DFT results

With r²SCAN on HSE06 geometries, we obtain for the F_O–C_O center in HfZrO4 (No. 7) (polar orthorhombic phase, Hf and Zr in alternate (001) planes, charge 0, spin 1/2, on the O site with 1 Hf and 2 Zr at a mean 2.11 Å and the O site with 2 Hf and 2 Zr at a mean 2.19 Å, about C1 symmetry, nucleus: Hf with 6 O at 2.07 to 2.31 Å and 1 C at 2.26 Å, 2.26 Å from the atom with the most spin) (remark: this charge is never the stable one) a net unpaired spin inside the atomic Voronoi polyhedron of 0.046 electrons.